With DFT (LDA), we obtain for P substituting for Te (site 2 of 3) in Be2Zn3Se2Te3 (space group Cm) (1 in 9) a computed widest gap in the density of states around EF of 0.732 eV and a computed E_gap (HOMO-LUMO) of 0.000 eV.

With MACE-MPA-0 (machine-learned potential), we obtain for the (110) surface of Fe2CoAl (space group P4/mmm) (3.9 Å film) a surface energy σ of 1.9 J m-2.